Relaxed structures from a DFT study of an O vacancy near the interface of amorphous Al2O3 on SnO(001)

They can include metastable forms and reference structures, such as a clean host or a free molecule. Learned potentials proposed many of the starting structures, and made any amorphous part.

A periodic cell (Al100O245Sn96, charge +1, net moment 1 μB), relaxed in HSE06+D3(BJ):
441
Lattice="10.7281 10.7281 0 -10.7281 10.7281 0 0 0 28.4067" pbc="T T T"
Sn 4.534 4.59 1.737
Sn -0.792 4.69 1.7
Sn -3.58 7.33 1.74
Sn 7.145 7.327 1.715
Sn -1.036 10.075 1.733
Sn 7.085 12.648 1.731
Sn 4.524 15.32 1.734
Sn -0.792 15.422 1.712
Sn 1.745 2.004 1.797
Sn 9.692 10.076 1.752
Sn -3.635 12.653 1.758
Sn 1.744 12.729 1.764
Sn 1.818 7.424 1.869
Sn 4.294 9.964 1.897
Sn 1.794 18.152 1.903
Sn -6.438 9.957 2.112
O -2.183 3.321 2.758
O -2.133 6.009 2.841
O 3.226 6.002 2.833
O -2.188 14.045 2.758
O 0.305 0.715 2.907
O -4.819 5.917 2.897
O 0.565 6.091 2.929
O -5.043 8.594 2.939
O 5.7 8.589 2.871
O 8.391 8.688 2.937
O 0.338 8.769 2.861
O 5.65 11.274 2.894
O 0.293 11.444 2.872
O 3.179 14.044 2.946
O -4.816 16.634 2.879
O -2.134 16.732 2.857
O 3.218 16.741 2.851
O 0.336 19.499 2.907
O 3.18 3.305 2.958
O 0.49 3.397 2.982
O -2.341 8.691 2.953
O -7.758 11.345 3.05
O -5.084 11.269 2.969
O -2.407 11.385 3.02
O 2.961 11.364 2.997
O 8.329 11.382 3
O -4.868 13.952 2.995
O 5.86 13.958 2.97
O 0.485 14.126 2.985
O 0.554 16.817 2.958
O -7.71 8.669 3.216
O 3.02 8.661 3.171
Sn -0.97 2.036 4.047
Sn -3.482 4.607 4.001
Sn -0.909 7.365 4.032
Sn -0.952 12.759 4.042
Sn -3.481 15.351 4.007
Sn 1.854 4.688 4.068
Sn -6.218 7.198 4.125
Sn 4.504 7.249 4.083
Sn -3.64 9.991 4.123
Sn 7.039 9.987 4.068
Sn 1.609 10.079 4.116
Sn -6.286 12.723 4.143
Sn 4.432 12.68 4.09
Sn 1.853 15.398 4.076
Sn -0.935 18.091 4.053
Sn -9.16 10.084 4.169
Sn -0.802 4.6 6.54
Sn 7.177 7.256 6.549
Sn 7.122 12.615 6.549
Sn -0.802 15.328 6.543
Sn 1.764 1.922 6.564
Sn 4.562 4.566 6.56
Sn -3.548 7.254 6.553
Sn 1.818 7.287 6.552
Sn -6.353 9.925 6.568
Sn 4.373 9.926 6.556
Sn -0.989 9.96 6.555
Sn 9.729 9.961 6.56
Sn -3.602 12.617 6.558
Sn 1.766 12.648 6.556
Sn 4.562 15.283 6.558
Sn 1.815 18.012 6.558
O -2.171 3.24 7.619
O 3.236 5.922 7.648
O -4.977 8.573 7.649
O 0.382 8.631 7.639
O 5.749 8.574 7.643
O 0.343 11.314 7.65
O -2.171 13.967 7.623
O 3.236 16.646 7.647
O 0.379 19.359 7.644
O 0.341 0.588 7.655
O 3.191 3.237 7.67
O 0.503 3.269 7.75
O -4.806 5.888 7.714
O -2.129 5.927 7.664
O 0.561 5.95 7.715
O -2.293 8.602 7.748
O -7.709 11.282 7.717
O -5.024 11.254 7.665
O -2.343 11.289 7.742
O 3.019 11.281 7.713
O 5.702 11.253 7.657
O 8.38 11.289 7.743
O 0.504 13.995 7.748
O 3.192 13.962 7.669
O -4.807 16.62 7.716
O -2.13 16.655 7.666
O 0.559 16.677 7.72
O -7.655 8.597 7.786
O 3.073 8.598 7.784
O 8.432 8.602 7.75
O -4.854 13.939 7.762
O 5.874 13.935 7.76
Sn -0.922 1.909 8.819
Sn -3.477 4.561 8.822
Sn 1.88 4.595 8.827
Sn -6.226 7.235 8.831
Sn 4.501 7.242 8.831
Sn -0.864 7.269 8.826
Sn -3.668 9.927 8.837
Sn 7.053 9.928 8.835
Sn -9.036 9.952 8.834
Sn 1.695 9.953 8.831
Sn -6.278 12.605 8.84
Sn -0.917 12.635 8.818
Sn 4.449 12.6 8.837
Sn -3.477 15.293 8.825
Sn 1.881 15.319 8.827
Sn -0.867 17.997 8.829
Sn 1.793 1.804 11.274
Sn -0.766 4.452 11.254
Sn -3.575 7.215 11.315
Sn 1.923 7.213 11.295
Sn 7.153 7.215 11.316
Sn -0.998 9.925 11.295
Sn 9.73 9.925 11.296
Sn -3.6 12.548 11.343
Sn 1.794 12.532 11.274
Sn 7.127 12.548 11.341
Sn -6.08 15.23 11.302
Sn -0.767 15.18 11.256
Sn 4.648 15.229 11.301
Sn 1.923 17.94 11.295
Sn -6.348 9.871 11.37
Sn 4.38 9.872 11.371
O -7.469 13.869 12.333
O 3.259 13.869 12.335
O 0.321 0.511 12.366
O -2.128 3.157 12.382
O -2.055 5.844 12.356
O 3.308 5.844 12.386
O 0.63 5.864 12.423
O 0.381 8.534 12.355
O 0.321 11.24 12.364
O -2.128 13.885 12.384
O -2.055 16.572 12.359
O 0.63 16.592 12.425
O 3.308 16.572 12.386
O 0.381 19.262 12.358
O 0.56 3.169 12.475
O -4.732 5.842 12.495
O -4.952 8.543 12.452
O 5.776 8.543 12.452
O -7.726 11.213 12.514
O -5.037 11.215 12.474
O -2.368 11.184 12.51
O 3.002 11.214 12.516
O 5.691 11.216 12.473
O 8.36 11.184 12.51
O 0.56 13.897 12.475
O -4.732 16.57 12.497
O -7.649 8.523 12.61
O -2.268 8.491 12.585
O 3.078 8.523 12.612
O 8.46 8.491 12.586
O -4.811 13.896 12.577
O 5.917 13.896 12.576
Sn -0.815 7.164 13.35
Sn -0.815 17.892 13.353
Sn 1.973 4.464 13.516
Sn 1.973 15.192 13.518
Sn -0.873 1.852 13.618
Sn -3.426 4.499 13.629
Sn -9.047 9.905 13.645
Sn 1.68 9.905 13.645
Sn -0.872 12.579 13.619
Sn -3.426 15.227 13.63
Sn -6.205 7.166 13.682
Sn 4.523 7.167 13.683
Sn -3.672 9.883 13.653
Sn 7.056 9.884 13.653
Sn -6.284 12.571 13.652
Sn 4.445 12.571 13.652
O -0.224 4.592 15.623
O -0.221 15.32 15.632
Al -0.304 6.552 15.873
Al -0.306 17.28 15.878
O 1.53 6.292 16.051
O 1.529 17.023 16.055
O -7.632 8.843 16.42
O 3.093 8.846 16.407
Al 1.387 4.568 16.526
Al 1.389 15.301 16.534
O 0.12 8.229 16.651
O 0.118 18.959 16.658
O -1.766 6.091 16.905
Al 1.896 7.756 16.934
O -1.766 16.818 16.909
Al 1.893 18.486 16.94
O 2.598 3.513 17.025
O 2.606 14.253 17.034
Al -1.173 4.422 17.099
Al -1.17 15.149 17.11
O 0.573 1.647 17.299
O -1.815 10.805 17.295
O 8.902 10.813 17.297
O 0.571 12.398 17.308
O -2.072 3.012 17.577
Al -0.841 9.322 17.624
Al -6.845 9.825 17.582
Al 3.873 9.829 17.572
O -2.072 13.736 17.578
O -4.918 14.782 17.642
Al -0.84 20.06 17.628
O 5.834 14.807 17.658
Al -8.534 12.763 17.8
Al 2.193 12.777 17.808
Al -1.017 1.559 17.869
O -2.403 8.572 17.939
O -7.327 11.467 17.894
O 3.385 11.469 17.888
Al -1.018 12.283 17.878
O 8.329 8.585 17.956
O -5.058 9.44 17.963
O 5.663 9.456 17.954
O 0.302 4.753 18.05
O 0.307 15.486 18.06
Al -3.371 10.243 18.154
Al 7.348 10.258 18.166
O 4.374 6.742 18.448
Al -2.354 6.883 18.362
Al -3.753 13.741 18.353
Al 6.981 13.746 18.365
Al -2.355 17.62 18.361
O -6.337 6.722 18.477
O 1.741 7.147 18.635
O 1.753 17.877 18.642
O -3.994 11.987 18.661
O 6.721 12.005 18.686
O -3.951 6.671 18.9
Al 5.544 7.95 18.939
O -3.965 17.412 18.861
Al -4.977 5.181 19.002
Al -5.171 7.938 18.954
Al -4.984 15.921 18.958
O -7.641 9.361 19.107
O 3.066 9.357 19.092
O -0.014 9.461 19.197
O 0.001 20.207 19.196
Al 0.504 5.967 19.352
Al 0.512 16.701 19.358
O -1.125 1.277 19.588
O -1.261 6.233 19.574
O -1.118 11.993 19.598
O -1.253 16.98 19.572
Al 3.236 6.218 19.65
O -8.522 12.711 19.663
O 2.212 12.719 19.67
O -3.619 14.892 19.744
Al 3.247 16.933 19.672
O -3.639 4.116 19.794
Al 3.021 11.049 19.799
Al -7.691 11.055 19.813
Al 1.587 8.621 19.91
O -3.032 10.141 19.943
O 7.688 10.163 19.95
Al 1.601 19.357 19.916
O 1.895 5.068 20.179
O 1.897 15.799 20.203
O 4.574 5.202 20.37
Al -1.185 10.115 20.433
Al 9.545 10.128 20.423
Al -4.264 11.52 20.424
Al 6.427 11.553 20.446
O 4.571 15.91 20.41
O -6.142 11.392 20.646
O 4.566 11.36 20.63
O -5.028 8.426 20.686
O 5.692 8.438 20.669
Al 2.086 3.356 20.77
O 0.55 7.322 20.758
Al 2.109 14.08 20.797
O 0.561 18.067 20.762
O 3.001 7.396 21.007
O 3.011 18.122 21.015
Al -0.736 2.062 21.061
O -8.803 10.04 21.079
O 1.889 10.039 21.064
Al -0.726 12.782 21.07
Al -1.31 6.716 21.347
O -1.788 8.501 21.302
O -4.389 13.075 21.305
Al -1.293 17.471 21.336
O -1.785 19.246 21.284
O 6.248 13.063 21.41
Al -3.495 9.021 21.526
Al 7.232 9.058 21.493
Al -3.44 14.692 21.5
O 0.581 3.092 21.588
Al -3.472 3.916 21.554
O 0.598 13.809 21.602
O -7.159 13.972 21.737
O -1.87 3.185 21.806
O -0.685 11.161 21.826
O 10.055 11.168 21.809
O 3.573 13.936 21.788
O -1.847 13.954 21.764
O -2.854 5.831 21.883
Al -6.253 7.95 21.876
Al 4.464 7.97 21.869
Al 4.628 12.557 21.948
Al -6.009 12.686 21.866
O -2.852 16.579 21.867
Al 1.492 6.465 22.041
Al 1.511 17.189 22.034
O -3.88 10.7 22.07
O 6.844 10.72 22.075
Al 4.346 4.917 22.15
Al 4.346 15.606 22.196
O -0.14 5.622 22.325
O -0.129 16.365 22.304
O -5.74 6.525 22.708
O 5.012 6.537 22.675
Al -8.608 9.52 22.732
Al 2.091 9.511 22.715
Al -0.613 3.94 22.901
O 2.649 5.335 22.866
O 3.852 9.245 22.932
Al -0.594 14.684 22.866
O -4.749 15.043 22.925
O 2.64 16.05 22.888
O -6.823 9.259 22.951
O 6.02 15.092 22.995
Al -4.006 6.33 23.124
O -3.824 8.242 23.097
O 6.909 8.293 23.058
Al -3.982 17.159 23.088
O 1.492 7.876 23.202
O 1.546 18.599 23.2
Al -0.247 0.595 23.52
Al -0.252 11.308 23.541
O 4.388 11.827 23.529
Al -3.351 11.309 23.59
Al 7.37 11.356 23.59
O -9.392 10.644 23.794
O 1.347 10.634 23.814
O -0.247 2.31 23.918
O -0.302 13.036 23.902
O -3.409 12.982 24.05
O -1.801 10.64 24.1
O 8.93 10.698 24.09
O 7.283 13.012 24.094
O -1.616 4.416 24.312
Al 4.66 10.001 24.323
O -1.594 15.187 24.267
Al -6.069 9.731 24.473
Al -4.864 14.068 24.549
Al 2.634 4.859 24.585
O -6.781 14.396 24.648
O 3.999 14.402 24.625
Al 2.661 15.547 24.603
Al 5.86 14.082 24.654
O -3.591 6.594 24.834
O -4.382 10.366 24.758
O 6.405 10.413 24.796
O -3.581 17.396 24.791
Al 1.443 7.468 24.905
Al -3.752 8.387 24.894
Al 6.924 8.475 24.867
Al 1.498 18.164 24.894
O 1.055 4.312 25.138
Al 3.728 12.564 25.068
O 1.065 15.033 25.144
O 5.128 8.426 25.22
O -7.161 10.86 25.173
Al -7.056 12.676 25.244
O -5.566 8.303 25.347
Al -2.319 13.777 25.283
Al -2.339 2.993 25.379
O 2.881 6.455 25.377
O -0.054 6.73 25.434
O 2.909 17.136 25.43
O -0.026 17.477 25.406
Al 0.468 13.28 25.523
Al 0.464 2.56 25.56
O 3.591 10.631 25.597
Al -0.631 15.782 25.641
Al -0.645 5.038 25.663
Al -8.978 10.751 25.733
O 2.077 12.576 25.652
O 1.62 19.641 25.739
O 1.421 8.927 25.785
Al 1.673 10.742 25.773
O -8.673 12.625 25.847
O -5.406 12.761 25.768
O -3.754 14.773 25.767
O -0.014 0.535 25.928
O -3.743 4.012 25.877
Al -1.649 10.582 25.886
Al 9.094 10.601 25.871
O -0.057 11.318 25.917
O 5.288 12.769 25.861
O -2.261 8.835 26.002
O 8.468 8.87 25.98
Al -3.65 5.683 26.344
Al 4.319 7.222 26.26
Al -4.446 11.434 26.348
Al -3.667 16.445 26.268
O -0.888 3.335 26.422
Al -6.409 7.122 26.388
Al 6.315 11.479 26.401
O -2.754 11.835 26.399
O 8.024 11.908 26.39
O -0.902 14.068 26.375
Al -1.13 18.293 26.599
Al -1.118 7.544 26.655
O -1.945 5.972 26.836
O -1.95 16.716 26.777
O 5.548 6.224 26.926
O -5.155 6.161 27.04
O 3.42 8.25 27.401
Al 3.876 10.005 27.354
O -5.291 10.49 27.474
Al 1.632 19.417 27.52
O -7.29 8.146 27.554
Al 1.602 8.702 27.572
O -8.477 10.384 27.617
O 5.509 10.522 27.559
O 2.129 10.419 27.655
O -0.013 18.918 27.768
O -0.039 8.155 27.861
Al -6.8 9.851 27.894

A periodic cell (Al100O245Sn96), relaxed in HSE06+D3(BJ):
441
Lattice="10.7281 10.7281 0 -10.7281 10.7281 0 0 0 28.4067" pbc="T T T"
Sn 1.752 2.027 1.749
Sn 4.552 4.617 1.703
Sn -0.766 4.711 1.681
Sn -3.558 7.351 1.687
Sn 7.167 7.351 1.687
Sn -1.022 10.094 1.704
Sn 9.703 10.097 1.707
Sn -3.632 12.671 1.706
Sn 7.096 12.668 1.708
Sn 1.755 12.753 1.746
Sn 4.549 15.34 1.701
Sn -0.769 15.44 1.68
Sn 1.84 7.45 1.87
Sn -6.432 9.99 1.884
Sn 4.299 9.987 1.889
Sn 1.831 18.184 1.861
O -2.168 3.34 2.729
O -2.168 14.068 2.728
O -4.79 5.932 2.847
O -2.105 6.027 2.823
O 3.253 6.035 2.819
O -5.014 8.614 2.841
O 5.716 8.613 2.847
O 0.301 11.467 2.848
O -2.104 16.753 2.825
O 3.248 16.767 2.807
O 0.356 19.524 2.849
O 0.301 0.738 2.856
O 3.196 3.34 2.918
O 0.591 6.116 2.92
O -2.319 8.709 2.914
O 8.41 8.71 2.915
O 0.356 8.796 2.851
O -5.077 11.297 2.876
O 5.652 11.296 2.881
O 3.197 14.07 2.922
O -4.788 16.662 2.854
O 0.589 16.847 2.913
O 0.504 3.42 2.973
O -7.763 11.391 2.987
O -2.401 11.403 2.973
O 2.965 11.393 2.988
O 8.327 11.404 2.978
O -4.852 13.977 2.953
O 5.876 13.976 2.951
O 0.503 14.15 2.969
O -7.694 8.69 3.165
O 3.036 8.689 3.176
Sn -0.954 2.051 4.013
Sn -3.464 4.636 3.967
Sn 1.88 4.701 4.045
Sn -0.9 7.391 4.008
Sn -3.675 10.009 4.039
Sn 7.054 10.008 4.043
Sn -0.953 12.778 4.009
Sn -3.463 15.364 3.97
Sn 1.879 15.433 4.04
Sn -0.901 18.119 4.007
Sn -6.199 7.269 4.054
Sn 4.533 7.269 4.063
Sn -9.113 10.108 4.102
Sn 1.615 10.108 4.102
Sn -6.282 12.709 4.069
Sn 4.445 12.708 4.071
Sn 1.776 1.946 6.535
Sn -0.785 4.62 6.519
Sn 4.578 4.586 6.53
Sn -3.531 7.276 6.524
Sn 1.834 7.31 6.531
Sn 7.197 7.276 6.525
Sn -6.343 9.95 6.535
Sn -0.981 9.98 6.528
Sn 4.386 9.951 6.536
Sn 9.748 9.98 6.529
Sn -3.591 12.636 6.525
Sn 7.137 12.636 6.525
Sn 1.777 12.674 6.534
Sn -0.785 15.348 6.518
Sn 4.578 15.314 6.53
Sn 1.833 18.039 6.53
O 0.352 0.608 7.63
O -2.156 3.258 7.6
O 3.206 3.263 7.647
O -2.11 5.944 7.646
O 3.256 5.946 7.629
O -4.964 8.596 7.618
O 5.765 8.597 7.619
O 0.394 8.653 7.621
O -5.015 11.276 7.639
O 0.352 11.337 7.628
O 5.713 11.276 7.64
O -2.156 13.986 7.599
O 3.206 13.991 7.647
O -2.109 16.672 7.646
O 3.256 16.675 7.628
O 0.395 19.381 7.621
O 0.518 3.289 7.735
O -4.787 5.914 7.694
O 0.58 5.972 7.697
O -2.28 8.62 7.732
O 8.449 8.62 7.733
O -7.7 11.309 7.696
O -2.336 11.308 7.721
O 3.029 11.31 7.696
O 8.392 11.308 7.722
O -4.839 13.96 7.738
O 0.518 14.018 7.735
O 5.889 13.96 7.738
O -4.786 16.643 7.695
O 0.58 16.701 7.696
O -7.641 8.624 7.769
O 3.087 8.624 7.769
Sn -0.908 1.927 8.796
Sn -3.461 4.583 8.799
Sn 1.898 4.617 8.805
Sn -6.209 7.264 8.806
Sn -0.849 7.29 8.805
Sn 4.52 7.264 8.807
Sn -3.66 9.948 8.81
Sn 7.069 9.948 8.811
Sn -9.023 9.977 8.809
Sn 1.705 9.977 8.809
Sn -6.266 12.627 8.812
Sn 4.462 12.628 8.813
Sn -0.908 12.655 8.795
Sn -3.461 15.311 8.799
Sn 1.898 15.346 8.804
Sn -0.848 18.017 8.805
Sn -0.753 4.464 11.242
Sn -0.754 15.193 11.242
Sn 1.804 1.822 11.264
Sn -3.561 7.233 11.3
Sn 1.93 7.234 11.289
Sn 7.167 7.233 11.304
Sn -0.983 9.931 11.287
Sn 9.745 9.93 11.292
Sn -3.587 12.563 11.322
Sn 1.804 12.55 11.262
Sn 7.141 12.562 11.324
Sn -6.073 15.255 11.283
Sn 4.655 15.254 11.283
Sn 1.929 17.962 11.289
Sn -6.338 9.896 11.355
Sn 4.39 9.895 11.357
O -2.045 5.852 12.344
O -7.458 13.896 12.319
O 3.27 13.895 12.319
O -2.044 16.58 12.346
O 0.335 0.522 12.357
O -2.115 3.167 12.371
O 0.639 5.877 12.415
O 3.318 5.87 12.376
O 0.39 8.545 12.365
O -4.942 8.565 12.431
O 5.786 8.566 12.435
O 0.334 11.251 12.352
O -2.116 13.895 12.37
O 0.638 16.605 12.416
O 3.318 16.597 12.377
O 0.39 19.272 12.371
O 0.571 3.181 12.469
O -4.721 5.865 12.482
O -7.714 11.239 12.508
O -5.025 11.238 12.459
O -2.356 11.193 12.491
O 3.014 11.239 12.508
O 5.703 11.238 12.459
O 8.371 11.193 12.495
O 0.57 13.909 12.468
O -4.721 16.592 12.483
O -7.638 8.55 12.601
O -2.258 8.497 12.582
O 3.089 8.549 12.603
O 8.469 8.496 12.589
O -4.799 13.918 12.55
O 5.929 13.918 12.551
Sn -0.808 7.169 13.354
Sn -0.808 17.894 13.358
Sn 1.984 4.483 13.512
Sn 1.983 15.21 13.512
Sn -0.861 1.864 13.609
Sn -3.417 4.514 13.611
Sn -9.032 9.925 13.643
Sn -3.662 9.9 13.639
Sn 1.694 9.925 13.642
Sn 7.065 9.9 13.642
Sn -6.27 12.597 13.636
Sn -0.862 12.59 13.606
Sn 4.458 12.597 13.636
Sn -3.418 15.241 13.611
Sn -6.192 7.189 13.667
Sn 4.534 7.189 13.67
O -0.245 4.565 15.635
O -0.246 15.283 15.65
Al -0.33 6.526 15.89
Al -0.329 17.244 15.895
O 1.501 6.267 16.073
O 1.504 16.985 16.077
O -7.654 8.806 16.442
O 3.066 8.813 16.419
Al 1.361 4.542 16.548
Al 1.36 15.264 16.556
O 0.084 8.207 16.667
O 0.094 18.923 16.67
O -1.791 6.06 16.919
O -1.788 16.781 16.928
O 2.562 3.463 17.018
Al 1.864 7.732 16.958
O 2.573 14.199 17.025
Al 1.87 18.449 16.963
Al -1.196 4.389 17.113
Al -1.196 15.11 17.131
O 0.548 1.592 17.312
O -1.864 10.776 17.335
O 8.875 10.769 17.309
O 0.542 12.345 17.326
O -2.094 2.974 17.586
Al -6.873 9.789 17.61
Al 3.853 9.787 17.59
O -2.1 13.701 17.614
Al -0.867 20.019 17.645
Al -0.878 9.292 17.655
O -4.922 14.758 17.691
O 5.806 14.757 17.678
Al -8.56 12.719 17.815
Al 2.169 12.729 17.816
Al -1.043 1.516 17.884
O -7.341 11.435 17.911
O 3.372 11.431 17.894
Al -1.045 12.246 17.907
O -2.434 8.54 17.986
O 8.302 8.539 17.968
O -5.085 9.405 17.996
O 5.643 9.408 17.976
O 0.278 4.719 18.064
O 0.284 15.443 18.078
Al -3.411 10.224 18.224
Al 7.325 10.213 18.186
Al -2.375 6.847 18.384
Al -3.78 13.697 18.407
Al 6.96 13.7 18.382
Al -2.375 17.577 18.386
O -6.365 6.686 18.498
O 4.349 6.711 18.479
O 1.711 7.125 18.652
O -4.05 11.96 18.744
O 6.702 11.959 18.702
O 1.725 17.839 18.662
O -3.976 6.622 18.907
O -3.98 17.36 18.904
Al -4.997 5.134 19.022
Al -5.19 7.894 18.974
Al 5.529 7.903 18.97
Al -4.995 15.869 19.03
O -7.682 9.329 19.126
O 3.037 9.327 19.104
O -0.039 9.433 19.22
O -0.029 20.16 19.212
Al 0.491 5.932 19.371
Al 0.492 16.657 19.383
O -1.157 1.236 19.601
O -1.278 6.194 19.589
O -1.144 11.957 19.622
O -1.272 16.935 19.592
Al 3.226 6.187 19.691
O -8.554 12.671 19.674
O 2.197 12.68 19.678
Al 3.228 16.893 19.699
O -3.657 4.072 19.807
Al -7.722 11.021 19.849
Al 3.003 11.012 19.817
O -3.668 14.803 19.825
Al 1.567 8.588 19.933
Al 1.568 19.315 19.934
O -3.065 10.118 19.998
O 7.667 10.114 19.966
O 1.887 5.034 20.175
O 1.883 15.753 20.211
O 4.563 5.19 20.427
Al 9.523 10.083 20.447
O 4.558 15.872 20.432
Al -1.212 10.083 20.459
Al -4.37 11.518 20.517
Al 6.414 11.503 20.466
O 4.551 11.318 20.646
O -5.044 8.376 20.705
O 5.671 8.395 20.697
O -6.213 11.336 20.735
Al 2.088 3.324 20.783
O 0.529 7.29 20.776
Al 2.087 14.037 20.811
O 0.543 18.016 20.788
O 2.974 7.379 21.03
O 2.994 18.079 21.042
Al -0.747 2.025 21.067
O -8.844 9.984 21.101
O 1.877 10.012 21.084
Al -0.753 12.745 21.093
O -1.806 8.464 21.32
O -1.798 19.207 21.307
Al -1.329 6.683 21.36
O 6.236 13.017 21.424
Al -1.323 17.421 21.367
Al -3.513 8.995 21.542
Al 7.214 9.001 21.524
O -4.513 13.02 21.472
O 0.557 3.08 21.562
Al -3.488 3.873 21.569
O 0.565 13.782 21.598
Al -3.5 14.594 21.582
O -1.888 3.144 21.813
O -0.692 11.123 21.847
O 10.058 11.132 21.818
O -7.174 13.941 21.754
O -1.886 13.885 21.814
O 3.554 13.891 21.799
O -2.872 5.79 21.892
Al -6.266 7.896 21.896
Al 4.446 7.924 21.903
O -2.858 16.55 21.893
Al 4.615 12.517 21.962
Al 1.465 6.445 22.07
O -3.921 10.653 22.118
O 6.837 10.673 22.094
Al -6.158 12.537 22.12
Al 1.484 17.141 22.069
Al 4.32 4.856 22.214
Al 4.331 15.558 22.22
O -0.164 5.596 22.337
O -0.151 16.315 22.337
O -5.748 6.477 22.734
O 4.968 6.498 22.728
Al -8.621 9.452 22.742
Al 2.083 9.486 22.735
Al -0.624 3.907 22.893
O 2.605 5.315 22.888
Al -0.632 14.638 22.906
O 2.626 16.002 22.904
O -6.843 9.196 22.977
O 3.841 9.213 22.957
O 6.01 15.043 23.008
O -4.699 15.081 22.989
Al -4.01 6.299 23.139
O -3.832 8.204 23.108
O 6.887 8.234 23.082
Al -4.016 17.064 23.122
O 1.468 7.859 23.224
O 1.524 18.545 23.235
Al -0.234 0.562 23.529
O 4.382 11.796 23.546
Al -3.376 11.315 23.611
Al -0.256 11.285 23.56
Al 7.372 11.321 23.602
O -9.382 10.579 23.811
O 1.342 10.607 23.836
O -0.23 2.287 23.883
O -0.268 13.012 23.914
O -1.817 10.643 24.116
O 8.936 10.667 24.095
O -3.42 12.98 24.096
O 7.29 12.976 24.109
O -1.602 4.379 24.324
Al 4.659 9.967 24.343
O -1.616 15.128 24.324
Al -6.027 9.693 24.451
Al 2.653 4.853 24.613
Al -4.874 14.072 24.609
O 3.996 14.375 24.642
O -6.718 14.476 24.613
Al 2.653 15.52 24.625
Al 5.864 14.047 24.669
O -3.555 6.558 24.84
O -4.361 10.344 24.795
O 6.406 10.383 24.81
Al -7 12.565 24.84
O -3.598 17.345 24.825
Al 1.439 7.448 24.926
Al -3.721 8.356 24.904
Al 6.922 8.422 24.881
Al 1.463 18.132 24.936
Al 3.725 12.535 25.084
O 1.085 4.285 25.183
O 5.129 8.401 25.247
O 1.064 15.005 25.183
O -5.516 8.258 25.33
Al -2.323 2.958 25.392
O 2.878 6.453 25.404
Al -2.347 13.714 25.381
O 2.9 17.117 25.435
Al 0.515 2.525 25.513
O -0.051 6.695 25.45
O -7.116 10.542 25.512
Al 0.471 13.257 25.544
O -0.048 17.423 25.454
O 3.588 10.603 25.615
O -8.604 12.525 25.575
Al -0.624 4.994 25.677
Al -9.033 10.705 25.729
O 2.077 12.546 25.678
O -5.479 12.717 25.734
Al -0.649 15.737 25.685
O 1.409 8.905 25.811
Al 1.666 10.716 25.794
O 1.447 19.61 25.783
O -0.03 0.561 25.906
O -3.732 3.978 25.89
Al -1.664 10.575 25.897
Al 9.093 10.576 25.875
O -0.065 11.294 25.936
O 5.289 12.74 25.873
O -3.768 14.729 25.864
O -2.243 8.815 26.015
O 8.474 8.84 25.993
Al 4.318 7.202 26.288
Al -3.678 16.415 26.316
O -0.852 3.282 26.41
Al -3.645 5.652 26.352
Al -6.404 7.11 26.37
Al 6.317 11.446 26.409
Al -4.461 11.463 26.36
O -2.752 11.867 26.399
O 8.023 11.876 26.405
O -0.892 14.029 26.424
Al -1.137 18.261 26.643
Al -1.112 7.509 26.672
O -1.966 16.686 26.828
O -1.94 5.936 26.855
O -5.163 6.13 27.031
O 5.545 6.217 26.977
Al -6.864 9.988 27.348
O -7.301 8.224 27.425
O 3.42 8.234 27.424
Al 3.872 9.987 27.372
O -5.247 10.528 27.544
Al 1.601 8.677 27.596
O -8.592 10.409 27.615
O 5.508 10.501 27.575
Al 1.592 19.416 27.572
O 2.122 10.399 27.674
O -0.036 8.111 27.885
O -0.05 18.873 27.85
